We ran DFT-r2SCAN on PbTiO3 [P2/c] and found that its distance to the next valence band is 0.88 eV. When NaHg₂AlF₈ [C2/m] is calculated with DFT-r2SCAN, the distance to the next valence band is 0.21 eV. We ran r²SCAN+rVV10 on (NH₄)₂SeBr₆ [Fm3̄m] and found that its distance to the next valence band is 0.00 eV. We ran r²SCAN+rVV10 on Tl₃Pr₂DyTe₆ [C2/m] and found that its distance to the next valence band is 0.89 eV.